Computed values

CdSnBi [C2/m, no. 12] by r2SCAN => density ρ 6.86 g/cm^3, E_hull (compound itself excluded from the hull) 47 meV per atom, cohesive energy of the solid 2.16 eV per atom
LaZnNTe [P6_3mc, no. 186] by r2SCAN => density ρ 6.22 g/cm^3, E_hull (compound itself excluded from the hull) -25 meV per atom, cohesive energy of the solid 4.30 eV per atom
Cr2V3O6 [C2/m, no. 12] by r2SCAN+U => density ρ 5.26 g/cm^3, E_hull (compound itself excluded from the hull) 127 meV per atom, total DOS at the Fermi energy 0.48 per eV per atom
NpRh2As2 [I4/mmm, no. 139] by PBE => density ρ 11.05 g/cm^3, E_hull (compound itself excluded from the hull) 2 meV per atom, cohesive energy of the solid 5.06 eV per atom, total DOS at the Fermi energy 1.27 per eV per atom
Mg4Pd [P4/nbm] by PBE => density ρ 3.10 g/cm^3, E_hull (compound itself excluded from the hull) 99 meV per atom, cohesive energy of the solid 2.18 eV per atom, total DOS at the Fermi energy 0.36 per eV per atom
La3FeO [Pm-3m, no. 221] by r2SCAN => density ρ 6.42 g/cm^3, cohesive energy of the solid 4.87 eV per atom, total DOS at the Fermi energy 0.753 per eV per atom
perovskite CaSnO3 by PBE => density ρ 5.36 g/cm^3, E_hull (compound itself excluded from the hull) 15 meV per atom, cohesive energy of the solid 5.11 eV per atom [measured: density 5.572 g/cm³ (perovskite type, X-ray cell volume)]
CsCuZn2Se3 [Ama2] by r2SCAN+rVV10 => density ρ 5.52 g/cm^3, cohesive energy of the solid 3.16 eV per atom
Co2TeO6 [P2_1/c, no. 14] by r2SCAN+U+rVV10 => density ρ 5.95 g/cm^3, E_hull (compound itself excluded from the hull) 98 meV per atom
perovskite CsCaH3 [Pm-3m] by r2SCAN => density ρ 3.00 g/cm^3, E_hull (compound itself excluded from the hull) 6 meV per atom, cohesive energy of the solid 2.46 eV per atom
BiTeCl [P6_3mc, no. 186] by r2SCAN+rVV10 => density ρ 6.24 g/cm^3, E_hull (compound itself excluded from the hull) -27 meV per atom, cohesive energy of the solid 2.84 eV per atom
CsVCl3 [P6_3/mmc, no. 194] by r2SCAN+rVV10 => density ρ 3.64 g/cm^3, E_hull (compound itself excluded from the hull) -70 meV per atom, cohesive energy of the solid 4.03 eV per atom
Tl5AsS4 [Cm, no. 8] by PBEsol => density ρ 7.16 g/cm^3
RbIn2SbO6 [R-3, no. 148] by r2SCAN => density ρ 4.91 g/cm^3, cohesive energy of the solid 4.28 eV per atom
RbLuSeBr2 [Pnma, no. 62] by r2SCAN+rVV10 => density ρ 5.24 g/cm^3, cohesive energy of the solid 4.15 eV per atom
cubic double perovskite Sr2CoFeO6 by r2SCAN => density ρ 5.78 g/cm^3, E_hull (compound itself excluded from the hull) 40 meV per atom, cohesive energy of the solid 5.12 eV per atom, total DOS at the Fermi energy 0.32 per eV per atom
MnVO4 [Imma] by r2SCAN => density ρ 4.55 g/cm^3, E_hull (compound itself excluded from the hull) 7 meV per atom, cohesive energy of the solid 5.55 eV per atom
GaGeTe [P-3m1, no. 164] by r2SCAN+rVV10 => density ρ 5.39 g/cm^3, E_hull (compound itself excluded from the hull) -2 meV per atom, cohesive energy of the solid 3.48 eV per atom [measured: GaGeTe (rhombohedral, R-3m): density 5.3 g/cm³ (directly measured, below X-ray density)]
Gd2PtSb2 [P6_3mc, no. 186] by r2SCAN => density ρ 9.61 g/cm^3, E_hull (compound itself excluded from the hull) 62 meV per atom, cohesive energy of the solid 5.02 eV per atom, total DOS at the Fermi energy 0.05 per eV per atom
Mg2RuB2 [Immm, no. 71] by r2SCAN => density ρ 4.80 g/cm^3, E_hull (compound itself excluded from the hull) 41 meV per atom, cohesive energy of the solid 4.61 eV per atom, total DOS at the Fermi energy 0.08 per eV per atom
Ca2CrSbO6 [P2_1/c, no. 14] by r2SCAN+U => density ρ 5.07 g/cm^3
CuNiO2 [C2/m] by r2SCAN => density ρ 6.72 g/cm^3, cohesive energy of the solid 4.51 eV per atom
rock-salt GdTe by r2SCAN => density ρ 7.84 g/cm^3, E_hull (compound itself excluded from the hull) 40 meV per atom, cohesive energy of the solid 4.71 eV per atom, total DOS at the Fermi energy 0.65 per eV per atom
alpha-LaB3O6 by r2SCAN => density ρ 4.20 g/cm^3, E_hull (compound itself excluded from the hull) 2 meV per atom, cohesive energy of the solid 6.93 eV per atom [measured: density 4.219 g/cm³ (single crystal, calculated from X-ray cell)]